Calculated properties

WSi2 (I4/mmm), 0.2 at.% excess W by r2SCAN + dilute-defect thermodynamics (remark: this method missed its lab check on diffusion in compounds; may not be converged with the cell's size) -> apparent activation energy for diffusion parallel to c by the Si vacancy mechanism at 300 °C, formation and migration energies combined 1.95 eV, apparent activation energy for diffusion parallel to c by the W vacancy mechanism at 300 °C, formation and migration energies combined 12.64 eV, c-axis effective activation energy for diffusion mediated by Si interstitials at 300 °C, E_f + Em 9.82 eV